Simulation summary

| crystal | symmetry | system | functional | remark | work function [eV] |
|---|---|---|---|---|---|
| TiTaSn intermetallic | - | (001)-oriented film, approximately 7 Å thick, with Al on the outermost Sn sites | HISS | - | 4.8 |
| HfAgZn | - | (10-10) film, about 13 Å thick (on the ordered crystal's own axes), with Cu for the outermost Ag | HSE06 | - | 4.2 |
| Zr2NbSe6 | C2/m | sheet, 2 layers | LDA | - | 5.5 |
| CdO (cadmium oxide) | - | (10-10)-oriented film, approximately 13 Å thick, with Te on the outermost O sites | r2SCAN | doubtful | 4.2 |